{"compound": "monoclinic K₂Co(CO₃)₂·4H₂O", "space_group": "P2₁/c", "system": "(100) face, terminated by H over O", "method": "r2SCAN+U+rVV10", "surface energy [J/m²]": 0.32}
{"compound": "monoclinic Sc₃FeSi₃", "space_group": "C2/m", "system": "(001) face, terminated by ScSi over Sc", "method": "r²SCAN", "surface energy [J/m²]": 1.49}
{"compound": "tetragonal ZrCuGa₂", "space_group": "P4/mmm", "system": "(001) face, terminated by a half-occupied layer of Ga over ZrCu", "method": "r²SCAN", "surface energy [J/m²]": 2.02}
{"compound": "monoclinic niobium dioxide", "space_group": "C2/m", "system": "(100) face, terminated by O over Nb", "method": "r²SCAN", "surface energy [J/m²]": 1.05}
{"compound": "orthorhombic RbHg₂", "space_group": "Imma", "system": "(101) face, terminated by Rb over 2 Hg", "method": "r²SCAN", "surface energy [J/m²]": 0.27}
{"compound": "hexagonal La₃CuSnS₇", "space_group": "P6₃", "system": "(112̄0) face, terminated by La over La and 2 S", "method": "r²SCAN", "surface energy [J/m²]": 0.87}
{"compound": "L21 Ni₂ZrGa", "system": "(100) face, terminated by a half-occupied layer of Ni over ZrGa", "method": "r²SCAN", "surface energy [J/m²]": 2.11}
{"compound": "cubic YMgCu₄", "space_group": "F4̄3m", "system": "(110) face, terminated by a half-occupied layer of Cu over YMgCu₂", "method": "r²SCAN", "surface energy [J/m²]": 1.54}
{"compound": "monoclinic Sr₂Ag₂Sn", "space_group": "C2/c", "system": "(001) face, terminated by a half-occupied layer of Sn over Sr", "method": "r²SCAN", "surface energy [J/m²]": 0.84}
{"compound": "orthorhombic MgInBr₃", "space_group": "Pnma", "system": "(101) face, terminated by In over Br, In, 2 Br and Mg", "method": "r2SCAN+rVV10", "surface energy [J/m²]": 0.24}
{"compound": "orthorhombic TaNb₄C₅", "space_group": "Immm", "system": "(105) face, terminated by TaNb₄C₅ over TaNb₄C₅", "method": "r²SCAN", "surface energy [J/m²]": 1.60}
{"compound": "monoclinic CsCN₅", "space_group": "P2₁/c", "system": "(102̄) face, terminated by a half-occupied layer of N over N", "method": "r²SCAN", "surface energy [J/m²]": 0.10}